β-Si$_{3}$N$_{4}$, Re$_\text{Si}$, spin-polarized, total moment 1 μB at charge state 0 and 0 μB at charge state -1 | HISS | configuration coordinate displacement ΔQ for the 0/-1 transition 1.69 amu^½ Å | maximum ionic displacement between the 0 and -1 charge states 0.11 Å
diamond cubic Si (Fd-3m), Cd$_\text{i}$, total magnetic moment 1 μB for q = +1 and 0 μB for q = 0, metastable configuration at q = +1 | r²SCAN (remark: one charge is never the lowest (negative U); one charge would lose its carrier to a band) | configuration coordinate displacement ΔQ for the +1/0 transition 15.20 amu^½ Å | maximum ionic displacement between the +1 and 0 charge states 1.37 Å
monoclinic HfO$_{2}$, C$_\text{i}$, total magnetic moment 1 μB for q = -1 and 0 μB for q = -2, metastable configuration at q = -1 | DD-r2SCAN (remark: one charge is never the lowest (negative U)) | configuration coordinate displacement ΔQ for the -1/-2 transition 2.90 amu^½ Å | maximum ionic displacement between the -1 and -2 charge states 0.28 Å
interstitial O near the interface of amorphous Al2O3 on amorphous InGaZnO4, 3.9 Å into the amorphous InGaZnO4 from interface 1, bonded to 1 Ga + 2 O at charge +2, bonded to 1 Ga + 2 In at charge -2 | HSE06 (remark: one site in one model; the glass itself may hold the carrier; its depth differs with its charge; this method missed its lab check; includes rebonding) | configuration coordinate displacement ΔQ for the +2/+1 transition 9.3 amu^½ Å